Calculated properties

ωB97M-V/C-PCM//B3LYP-D4 predicts that the aqueous cleavage of the Hf-O bond of Hf(OH)3-OSi(OH)3 (a cluster model of a silicate of Hf) by HCl (3 further explicit waters, etchant at 1 mol/L, its parts already together, a path on which the metal first binds the new group) (remark: this method missed its lab check; no saddle was found, so a constrained structure stands in for it; includes the metal's uptake of water; the metal may hold too few waters; forms with a further bridge, which can be much lower, were left out) has a relative Gibbs energy of TS3 (Hf-O scission, 25 °C, separated reactants = 0) of -26.5 kJ/mol.

ωB97M-V/C-PCM//B3LYP-D4 predicts that the Si(NH2)F2-NH2 + H3O⁺ acid hydrolysis reaction in water (Si–N cleavage, silicon nitride cluster model) (3 added explicit waters, c(etchant) = 1 mol/L, along the associative path) (remark: this method missed its lab check; in ωB97M-V/SMD it lies below a neighboring minimum, so is no barrier from that side) has a TS3 free energy referenced to the free reactants (H transfer, 25 °C) of -28.7 kJ/mol.

ωB97M-V/SMD//B3LYP-D4 gives HF/HCl-induced Si–O scission in Si(OH)3-OSiH3 (a cluster mimicking SiO2) in aqueous medium (explicit solvation by 3 extra waters, 1 molar etchant in preassociated form, associative channel) (remark: this method missed its lab check; in ωB97M-V/SMD it lies below a neighboring minimum, so is no barrier from that side) a relative Gibbs energy of TS3 (Si-O scission, 25 °C, separated reactants = 0) of 30.5 kJ/mol.

PBE0-D3(BJ)/SMD//B3LYP-D4 gives HF/HCl-induced Si–O scission in Si(OSiH3)2(OH)-OSiH3 (a cluster mimicking SiO2) in aqueous medium (explicit solvation by 3 extra waters, 1 molar etchant in preassociated form, associative channel) (remark: this method missed its lab check; in ωB97M-V/SMD it lies below a neighboring minimum, so is no barrier from that side; a structure keeps a stray imaginary mode) a TS3 free energy referenced to the free reactants (H transfer, 25 °C) of 47.1 kJ/mol.